Zr3In (P63/mmc); PET-OMat-S (machine-learned potential); softest optical mode frequency at q = 0 (negative if unstable) 85.50 cm^-1
In2Al3Sb4As (R3m); BLYP; cell volume per atom 33.4 Å3/atom
TiTa2B4 (Immm); DFT-r2SCAN; room-temperature resistivity 9.4 μΩ cm
VZn2Ga (P4/mmm); DFT-HSE06; Debye temperature derived from elastic moduli 458.3 K
Ca2Sn2SbP (P4mm); DFT-r2SCAN; density 4.520 g/cm^3; mean nearest-neighbor separation 2.730 Å; lattice parameter along the a axis 4.321 Å; lattice parameter c 9.252 Å; mean distance between the Sb site and its first-shell neighbors 2.739 Å
AlB2P3 (P3m1), -1.5% axial strain in the [0001] direction; DFT (LDA) (remark: doubtful: the gap is so narrow that the bands may be crossed or inverted); calculated E_g 0.05 eV
Mn2GaC (C2/m); DFT-PBEsol (remark: doubtful: it relaxed to a cell whose proportions differ from the given one's by over 8%); density of states within about 0.2 eV of the Fermi energy 0.775 states/eV per atom; average Fermi velocity 2.355 10⁵ m/s; spin polarisation in the vicinity of the Fermi level -43.04 %; G_Hill 73.52 GPa; VRH Young's modulus 194.5 GPa; single-crystal elastic constant C11 297.5 GPa
Ra3SrTe4 (Cmmm); DFT-r2SCAN (remark: without LO-TO splitting); top zone-centre optical mode 109 cm^-1